Simulation summary

| Compound | Theory | Minimum adsorbate–surface C–Al distance [Å] | Minimum adsorbate–surface C–Cu distance [Å] | max. C-H bond length (adsorbate) [Å] | Longest C–C bond in the adsorbed species [Å] |
|---|---|---|---|---|---|
| CHCHCCHCH adsorbed on Al/Cu-terminated η2-CuAl (001) (b < c < a axis convention) | rev-vdW-DF2 | 2.00 | 2.11 | 1.11 | 1.44 |